Calculated properties

Crystal & System & Theory & Remark & Interatomic distance between bonded O and N atoms [Å] & Height z (z = 0 at the top heavy atom of the adsorbate-free surface) [Å] \\
\hline
amorphous HfO$_{2}$ surface at a coverage of 6.7 OH per nm² & O atom (bonded to N) of intact adsorbed Co(CO)3(NO), coverage 0.84 per nm² & r²SCAN+rVV10 & one small patch, and a learned potential made the glass & 1.14 & -0.2 \\